Simulation summary

compound, case, theory, free electrons' plasma energy from the bands [eV], plasma edge from the bands [eV], ε1 at 1064 nm from the bands, ε2 at 1064 nm from the bands
cubic perovskite SrNbO3, wavelength: 1064, PBEsol bands without spin, 4.81, 2.15, -12.9, 1.6